Ru (0001), bare, reaction [C6H5FN]* + Ru(tmm)(CO)3 → [C6H5FN]Ru(tmm)(CO)2* + CO (Ru(tmm)(CO)3 = tricarbonyl(trimethylenemethane)ruthenium) at a full inhibitor layer of FC6H4NH2 (bound by FC6H4NH2 → C6H5NF* + ½ H2; 2.5 per nm²), less one molecule per cell,, 1.57 nm² cell / optB88-vdW//r²SCAN+rVV10 (remark: not checked against measurements; from a constrained structure, not a true saddle) / transition-state energy (relative to the separated reactants): 0.67 eV / activation barrier (from the adsorbed state): 0.94 eV
dried a-SiO2 substrate with strained Si exposed at the surface and free OH at 1.4 groups/nm², reaction [C2H6N]* + Ru(EtCp)2 → EtCp* + [C2H6N]Ru(EtCp) (Ru(EtCp)2 = bis(ethylcyclopentadienyl)ruthenium) at a full inhibitor layer of (dimethylamino)trimethylsilane (bound by SiMe3(NMe2) → SiC3H9* + C2H6N*; 0.7 per nm²), 1.45 nm² cell / HSE06-D3(BJ)//r²SCAN+rVV10 (remark: not checked against measurements; a higher saddle may lie on the way; from a constrained structure, not a true saddle; one patch of a glass that a learned potential made; the slab has a lower form) / transition-state energy (relative to the separated reactants): 3.59 eV / activation barrier (from the adsorbed state): 4.76 eV
amorphous Si3N4 with surface densities of 4.3 NH2 and 4.3 NH per nm², reaction [C7H5O2]* + Hf(NMe2)4 → NMe2* + [C7H5O2]Hf(NMe2)3 (Hf(NMe2)4 = tetrakis(dimethylamido)hafnium) at a full inhibitor layer of benzoic acid (bound by PhCOOH + NH2* → C7H5O2* + NH3; 4.3 per nm²), 1.16 nm² cell / optB88-vdW//r²SCAN+rVV10 (remark: not checked against measurements; from a constrained structure, not a true saddle; its edge-sharing tetrahedra may be unusually reactive; one patch of a glass that a learned potential made; the slab has a lower form) / transition-state energy (relative to the separated reactants): 9.01 eV / activation barrier (from the adsorbed state): 10.01 eV
bare Cu(111), reaction [C2H3O2]* + CoCp(CO)2 → [C2H3O2]Co(C5H5)(CO)* + CO (CoCp(CO)2 = dicarbonyl(cyclopentadienyl)cobalt) at a full inhibitor layer of acetic acid (bound by AcOH → C2H3O2* + ½ H2; 6.7 per nm²), 1.48 nm² cell / optB88-vdW//r²SCAN+rVV10 (remark: not checked against measurements; its electronic state is in doubt) / transition-state energy (relative to the separated reactants): 1.15 eV / activation barrier (from the adsorbed state): 1.72 eV